Computed values

1. Cu2ZnTiTe4 in P-42m: HSE06 computed band gap 1.84 eV
2. HfSn4Ta3S8 in P63/mmc: r2SCAN+rVV10, with independent particles film's extinction coefficient k at 193 nm 2.10, film's refractive index n at 193 nm 1.88, thickness for an optical density of 3 at 193 nm 51 nm
3. monoclinic BiRuO₄ in P2₁/c, no. 14: r2SCAN+U, with PBEsol+U's ε∞ highest vibration at Γ, with the longitudinal shift 753 cm⁻¹, largest principal refractive index 4.67
4. Ca2ZrSnN4 in R-3m: r2SCAN+rVV10 density 5.50 g/cm³, energy above competing phases 0 meV/atom, cohesive energy 5.40 eV/atom